Simulation summary

[an optimally tuned hybrid (PBE-based)] SrMgF4 [Cmc21]: tuned percentage of short-range HF exchange = 45.8 %, Wannier function spread (tuning orbital) = 0.62 Å²
[an optimally tuned hybrid (PBE-based)] monoclinic Cu2SiSe3 [No. 9]: tuned percentage of short-range HF exchange = 26.4 %, Wannier function spread (tuning orbital) = 3.30 Å²
[an optimally tuned hybrid (PBE-based)] monoclinic ordered Ga0.25Al0.75N [No. 6]: tuned percentage of short-range HF exchange = 26.3 %, Wannier function spread (tuning orbital) = 1.36 Å²
[an optimally tuned hybrid (PBE-based)] trigonal SrBi2O6 [No. 162]: tuned percentage of short-range HF exchange = 19.9 %, Wannier function spread (tuning orbital) = 3.09 Å²